At the r²SCAN molecular dynamics level, the recoil ejection of F from the surface of α-cristobalite SiO2(101) with 4.9 single silanols per nm², then modified (added HF: 0.6 per nm²) (kick along the outward normal to the F atom, which has 1 F-Si bond to the surface and lies 1.62 Å below the highest atom, 1.63 nm² cell at 0 K, one trajectory after a recoil of 8.628 eV) shows an outward z-displacement of F at time 63.34 fs of 3.52 Å, an outward z-displacement of F at time 76.84 fs of 4.01 Å, an outward z-displacement of F at time 91.84 fs of 4.52 Å, an outward z-displacement of F at time 106.84 fs of 5.01 Å and an outward z-displacement of F at time 123.34 fs of 5.53 Å.
According to r²SCAN molecular dynamics, the recoil ejection of F from the surface of non-crystalline HfO$_{2}$ bearing 6.7 OH nm⁻², then with F in place of OH at 3.3 nm⁻² (T = 0 K, cell area A = 1.19 nm², E$_{recoil}$ = 9.932 eV, outward and ⊥ surface, F bound to 2 substrate Hf atoms, height −1.93 Å relative to the topmost atom, single trajectory) (remark: the fragment may still share charge with the slab where its flight was stopped; a learned potential made the glass) has an outward z-displacement of F at time 48.13 fs of 3.50 Å, an outward z-displacement of F at time 58.63 fs of 4.03 Å and an outward z-displacement of F at time 69.13 fs of 4.52 Å.